Simulation summary

tetragonal BaTiO3 (100) with a Ti (10-11) overlayer by r²SCAN+rVV10 (remark: this method failed a lab check: work of separation) -> ideal work of separation 3.33 J/m²